Calculated properties

- pristine Ru(0001), TiCl4 adsorbed on a full inhibitor layer of butanethiol (bound by BuSH → C4H9S* + ½ H2; 5.7 per nm²), 1.57 nm² supercell: rev-vdW-DF2//r2SCAN+rVV10 (remark: not checked against measurements) adsorption energy for molecular (undissociated) adsorption, negative if favorable -0.59 eV